First-principles data

At the r2SCAN on HSE06 geometries level, a fluorine dopant on an oxygen site complexed with a fluorine dopant on an oxygen site in low quartz (SiO₂) (charge +1, spin 1/2, about C1 symmetry, nucleus: Si with 3 O at 1.59 to 1.60 Å, with the most spin) (remark: this charge is never the stable one) shows a site spin magnetisation (Voronoi-cell integration) of 0.401 electrons. According to PBEsol on HSE06 geometries, a cobalt interstitial defect in Si (charge +1, spin 1, about Td symmetry, nucleus: Si with 4 Si at 2.35 to 2.36 Å, 4.78 Å from the atom with the most spin, mean of 4 alike) has a site spin magnetisation (Voronoi-cell integration) of 0.002 electrons. According to r2SCAN on HSE06 geometries, a fluorine dopant on a carbon site in zinc-blende SiC (3C polytype, charge +2, spin 1/2, about C3v symmetry, nucleus: C with 4 Si at 1.88 to 1.89 Å, 6.56 Å from the atom with the most spin, mean of 3 alike) (remark: probably depends on the cell's size) has a site spin magnetisation (Voronoi-cell integration) of 0.002 electrons. At the PBEsol on HSE06 geometries level, Mn on Hf's site in monoclinic HfO2 [P21/c] (charge -1, spin 2, about C1 symmetry, nucleus: Mn with 6 O at 1.88 to 2.26 Å, part of the defect and with the most spin) shows a site spin magnetisation (Voronoi-cell integration) of 3.678 electrons. According to PBEsol on HSE06 geometries, an yttrium dopant on a silicon site in beta-Si₃N₄ (charge -2, spin 1/2, about Cs symmetry, nucleus: Si with 4 N at 1.71 to 1.74 Å, 4.63 Å from the atom with the most spin) (remark: this charge is never the stable one) has a site spin magnetisation (Voronoi-cell integration) of 0.026 electrons.